First-principles data

DFT (r2SCAN) predicts that the (100) surface of Ge2SiO6 (C2/c) (ending in half a plane of Ge2O2 over 2 O, from the bulk band edges) has an electron affinity of 3.32 eV. r2SCAN+U predicts that a (112)-oriented InCrO4 surface (#63) (terminated by O over O, O, O and Cr, from the bulk band edges) has an electron affinity of 5.61 eV. hybrid DFT (HSE06) predicts that a (001)-oriented C7H8BNO2 surface (#19) (terminated by H over CH, H, H, CO, H, BO, C, HN and CH, from the bulk band edges) has an electron affinity of 2.13 eV. DFT (r2SCAN) gives a (010)-oriented Al2HfO5 surface (#63) (terminated by 2 O over 2 Al, from the bulk band edges) an electron affinity of 2.78 eV. r2SCAN+rVV10 gives a (001)-oriented C16H6O8Zn2 surface (#15) (terminated by 2 H over Zn, from the bulk band edges) an electron affinity of 3.62 eV. DFT (r2SCAN) gives the (010) surface of SbO2 (Pnna) (ending in half a plane of Sb over O, from the bulk band edges) an electron affinity of 2.98 eV. DFT (r2SCAN) gives the (100) surface of Sc2WO6 (P42/mnm) (ending in O over 2 O, from the bulk band edges) an electron affinity of 4.94 eV. DFT (r2SCAN) gives a (0001)-oriented SrPdTeO6 surface (#149) (terminated by a half-occupied layer of Sr over 3 O, from the bulk band edges) an electron affinity of 2.04 eV. hybrid DFT (HSE06) predicts that the (20-1) surface of LiCeP4O12 (C2/c) (ending in O over O and P, from the bulk band edges) has an electron affinity of 3.29 eV. hybrid DFT (HSE06) predicts that a (01-18)-oriented SrAl2O(BO3)2 surface (#167) (terminated by O over Al, from the bulk band edges) has an electron affinity of 1.86 eV. r2SCAN+rVV10 gives a (001)-oriented BaIn2As2 surface (#10) (terminated by Ba over In, from the bulk band edges) an electron affinity of 2.91 eV. hybrid DFT (HSE06) predicts that a (110)-oriented Rb2ZrMo3O12 surface (#15) (terminated by O (out of RbMoO) over 2 O, RbMo (out of RbMoO) and RbO, from the bulk band edges) has an electron affinity of 3.74 eV. hybrid DFT (HSE06) gives a (110)-oriented MnV2O4 surface (#88) (terminated by a half-occupied layer of Mn over 2 O, from the bulk band edges) an electron affinity of 2.15 eV. DFT (r2SCAN) gives the (100) surface of Al2AsP (P-4m2) (ending in AlAs over AlP, from the bulk band edges) an electron affinity of 4.18 eV. hybrid DFT (HSE06) predicts that the (001) surface of Cs3InP2 (P-1) (ending in Cs over Cs and Cs, from the bulk band edges) has an electron affinity of 0.64 eV. r2SCAN+rVV10 predicts that a (110)-oriented Cs2Ge2Se5 surface (#15) (terminated by Se over Cs, from the bulk band edges) has an electron affinity of 3.07 eV.